Calculations on K2Cd2SnSb (P4mm, No. 99) with r2SCAN yield a net moment of 0.00 μB per atom.